{"formula": "Ge", "case": "(C_Ge + Bi_Ge) complex, net magnetization 1 μB (q = 0), 0 μB (q = -1)", "xc": "HISS + one-dimensional multiphonon theory with HSE06 coupling", "remark": "from an extrapolated curve; such values missed their lab check badly, and real capture can be far faster", "electron capture cross section by direct multiphonon emission at 300 K for the defect in charge state 0 [cm²]": 3.6e-14}
{"formula": "Sb substituting for one Ti atom at a depth of 5.1 Å in Si/Ti-terminated Ti5Si3(0001)", "xc": "BEEF-vdW on rescaled rev-vdW-DF2 geometries", "remark": "the same calculation in rev-vdW-DF2 missed its lab check on pure metals", "substitution energy of Sb for Ti (Sb referenced to gas-phase SbH3 minus 3/2 H2, Ti to solid Ti) [eV]": 1.29}